Crystal & System & Theory & Remark & Lower-bound estimate of the decadic logarithm of the uptake-rate ratio of TiN(100) to SiO2 at 250 °C & Lower-bound estimate of the decadic logarithm of the uptake-rate ratio of TiN(100) to SiO2 at 400 °C & Lower-bound estimate of the decadic logarithm of the uptake-rate ratio of TiN(100) to SiO2 at 550 °C & Upper limit of log10 of the uptake rate on TiN(100) over that on SiO2 at 250 °C & Upper limit of log10 of the uptake rate on TiN(100) over that on SiO2 at 400 °C & Upper limit of log10 of the uptake rate on TiN(100) over that on SiO2 at 550 °C \\
\hline
bare TiN(100) versus amorphous SiO2 with 4.1 OH per nm² & initial uptake of WCl5 after the inhibitor acetylacetone (enol) (100 Pa; a full layer wherever it stays), precursor at 10 Pa & transition-state theory on r²SCAN+rVV10 (no better than guessing on published processes) & this method missed its lab check on sticking probabilities; first steps on ideal surfaces, not a film's selectivity; one patch of a glass that a learned potential made; the limits are for a further step that takes 1 s or no time; the slab has a lower form; this approach missed its lab check on selectivity & -10.1 & -10.2 & -11.1 & 0.1 & -5.1 & -4.7 \\